DFT results

r2SCAN gives CaLa₂PtO₆ (#14) an elastic constant (C11) of 220 GPa, an elastic constant (C12) of 145 GPa, an elastic constant (C13) of 98.3 GPa, an elastic constant (C22) of 218 GPa, an elastic constant (C23) of 98.1 GPa and an elastic constant (C33) of 244 GPa. r2SCAN+rVV10 gives Fr₂AgScBr₆ (#225) an elastic constant (C11) of 47.0 GPa, an elastic constant (C12) of 20.8 GPa and an elastic constant (C44) of 12.1 GPa. r2SCAN gives Y₂RhGe (#11) an elastic constant (C44) of 39.9 GPa, an elastic constant (C55) of 30.2 GPa, an elastic constant (C66) of 43.3 GPa, an elastic constant (C15) of -2.2 GPa, an elastic constant (C25) of 2.0 GPa and an elastic constant (C35) of 5.5 GPa. r2SCAN gives LaY₂Pd (#62) an elastic constant (C11) of 82.8 GPa, an elastic constant (C12) of 28.8 GPa, an elastic constant (C13) of 37.1 GPa, an elastic constant (C22) of 68.3 GPa, an elastic constant (C23) of 34.9 GPa and an elastic constant (C33) of 78.7 GPa. r2SCAN predicts that Sr₂CdUO₆ (#14) has an elastic constant (C44) of 54.7 GPa, an elastic constant (C55) of 43.3 GPa, an elastic constant (C66) of 39.6 GPa, an elastic constant (C15) of -1.0 GPa, an elastic constant (C25) of -1.2 GPa and an elastic constant (C35) of 4.7 GPa. r2SCAN predicts that Rh₈SnSb₂ (#71) has an elastic constant (C44) of 103 GPa, an elastic constant (C55) of 90.4 GPa and an elastic constant (C66) of 109 GPa. r2SCAN predicts that Ti₄Ru₃Al (#47) has an elastic constant (C11) of 353 GPa, an elastic constant (C12) of 128 GPa, an elastic constant (C13) of 124 GPa, an elastic constant (C22) of 326 GPa, an elastic constant (C23) of 126 GPa and an elastic constant (C33) of 351 GPa. r2SCAN+U gives WO(PO₄) (#15) an elastic constant (C11) of 322 GPa, an elastic constant (C12) of 44.3 GPa, an elastic constant (C13) of 123 GPa, an elastic constant (C22) of 56.5 GPa, an elastic constant (C23) of 16.6 GPa and an elastic constant (C33) of 265 GPa.